DFT results

Calculations on gaseous BClBr⁻ (singlet, anion of: bromochloroboron) with ωB97X-D3(BJ) yield a B Hirshfeld charge of -0.33 e, a Cl Hirshfeld charge of -0.29 e and a Br Hirshfeld charge of -0.38 e. Calculations on gaseous BF3(OH2)⁻ (doublet, in loosely held pieces, anion of: aquatrifluoroboron) with ωB97X-D3(BJ) yield a B Hirshfeld charge of 0.16 e, a lowest Hirshfeld partial charge on any F atom of -0.30 e, a most positive Hirshfeld charge on a single F atom of -0.29 e, a spin population (Hirshfeld) of the boron atom of 0.02 and a Hirshfeld spin population on each F atom of 0.00. With ωB97X-D3(BJ), we obtain for gaseous BFBr2 (name: dibromofluoroborane) a B Hirshfeld charge of 0.20 e, a F Hirshfeld charge of -0.13 e and a Hirshfeld charge per Br atom of -0.04 e. With ωB97X-D3(BJ), we obtain for gaseous BCl(NEtMe)⁻ (singlet, anion of: chloro(ethylmethylamido)boron) a B Hirshfeld charge of -0.36 e, a Cl Hirshfeld charge of -0.33 e and a Hirshfeld group charge of the methylethylamido (NMeEt) ligand of -0.31 e. With ωB97X-D3(BJ), we obtain for gaseous BHBr (name: bromohydridoboron) a B Hirshfeld charge of 0.06 e, a H Hirshfeld charge of -0.04 e, a Br Hirshfeld charge of -0.02 e, a spin population (Hirshfeld) of the boron atom of 0.78, a spin population (Hirshfeld) of the hydrogen atom of 0.07 and a spin population (Hirshfeld) of the bromine atom of 0.15. Calculations on gaseous BH3(SMe2) (name: (dimethyl sulfide)trihydridoboron) with ωB97X-D3(BJ) yield a B Hirshfeld charge of -0.13 e, a partial charge (Hirshfeld) per terminal H on the central B of -0.09 e and a Hirshfeld charge on the dimethyl sulfide ligand of 0.40 e. With ωB97X-D3(BJ), we obtain for gaseous BH2(NEtMe)⁺ (doublet, cation of: (ethylmethylamino)borane) a B Hirshfeld charge of 0.30 e, a partial charge (Hirshfeld) per terminal H on the central B of 0.00 e, a Hirshfeld group charge of the methylethylamido (NMeEt) ligand of 0.71 e, a spin population (Hirshfeld) of the boron atom of 0.08, an integrated spin density per monoatomic H ligand of the central B (Hirshfeld partitioning) of 0.02 and an ethylmethylamido Hirshfeld spin population of 0.88. With ωB97X-D3(BJ), we obtain for gaseous BH(NHMe)2 (name: bis(methylamino)borane) a B Hirshfeld charge of 0.14 e, a Hirshfeld charge of the lone H atom attached to the central B atom of -0.07 e and a Hirshfeld charge on each methylamido ligand of -0.03 e. Calculations on gaseous BMeF⁻ (singlet, anion of: fluoro(methyl)boron) with ωB97X-D3(BJ) yield a B Hirshfeld charge of -0.43 e, a q_Hirshfeld(CH₃) of -0.31 e and a F Hirshfeld charge of -0.25 e. With ωB97X-D3(BJ), we obtain for gaseous BMe2(PH3)⁻ (singlet, anion of: dimethyl(phosphine)boron) a B Hirshfeld charge of 0.00 e, a Hirshfeld charge per methyl ligand of -0.19 e and a net Hirshfeld charge of the phosphine fragment of -0.62 e. Calculations on gaseous BH2(OH)⁺ (doublet, cation of: hydroxyborane) with ωB97X-D3(BJ) yield a B Hirshfeld charge of 0.47 e, a minimum q_Hirshfeld among terminal H ligands of the central B atom of 0.15 e, a highest Hirshfeld atomic charge of a terminal hydrogen bound to the central boron of 0.16 e, a total Hirshfeld charge on the hydroxido ligand of 0.22 e, a spin population (Hirshfeld) of the boron atom of 0.26 and a minimum Hirshfeld N_α − N_β for one terminal H on the central B of 0.25. With ωB97X-D3(BJ), we obtain for gaseous B(CH2Ph)Cl2⁺ (doublet, cation of: (benzyl)dichloroborane) a B Hirshfeld charge of 0.19 e, a Hirshfeld charge on the benzyl ligand of 0.81 e, a lowest Hirshfeld partial charge on any Cl atom of -0.02 e, a most positive Hirshfeld charge on a single Cl atom of 0.01 e, a spin population (Hirshfeld) of the boron atom of 0.04 and a Hirshfeld spin population on the benzyl ligand of 0.94. With ωB97X-D3(BJ), we obtain for gaseous BCl(NH3)⁺ (doublet, cation of: amminechloroboron) a B Hirshfeld charge of 0.26 e, a Cl Hirshfeld charge of 0.12 e, a stockholder (Hirshfeld) charge on the ammine group of 0.62 e, a spin population (Hirshfeld) of the boron atom of 0.77, a spin population (Hirshfeld) of the chlorine atom of 0.11 and a Hirshfeld spin population on coordinated ammonia of 0.12. Calculations on gaseous BFI⁻ (singlet, anion of: fluoroiodoboron) with ωB97X-D3(BJ) yield a B Hirshfeld charge of -0.14 e, a F Hirshfeld charge of -0.16 e and an I Hirshfeld charge of -0.70 e. With ωB97X-D3(BJ), we obtain for gaseous BH(NEt2) (name: (diethylamido)hydridoboron) a B Hirshfeld charge of 0.02 e, a Hirshfeld charge of the lone H atom attached to the central B atom of -0.06 e, a total Hirshfeld charge of the N(C2H5)2 fragment of 0.04 e, a spin population (Hirshfeld) of the boron atom of 0.80, an integrated spin density on the monoatomic H ligand of the central B (Hirshfeld partitioning) of 0.07 and a net Hirshfeld spin of the N(C2H5)2 fragment of 0.13. With ωB97X-D3(BJ), we obtain for gaseous BBr2(SH)⁻ (doublet, anion of: dibromo(sulfanyl)borane) a B Hirshfeld charge of -0.16 e, a Hirshfeld charge per Br atom of -0.29 e, a q_Hirshfeld(SH) of -0.26 e, a spin population (Hirshfeld) of the boron atom of 0.64, a Hirshfeld spin population on each Br atom of 0.11 and a Hirshfeld spin population on the sulfanyl ligand of 0.15.